DFT results

GaN, defect pair of a boron atom occupying a gallium lattice site and interstitial nitrogen, charge -1, Cs symmetry, local vibrational mode: the 4th highest of 10 by r²SCAN → fraction of the mode's kinetic energy on one N atom 1.65 Å from the defect B atom 0.69, mode kinetic energy fraction on the defect B 0.10, fraction of the mode's kinetic energy on one N atom 1.70 Å from the defect B atom 0.02
clean Ir(111), ordered monolayer of the sulfonic acid C8H18O3S (R-SO3H → RSO3* + ½ H2, R = octyl), 3.93 molecules per nm², 1 per cell by BEEF-vdW on rev-vdW-DF2 geometries (remark: not checked against measurements) → bare-surface work function Φ$_{0}$ 5.71 eV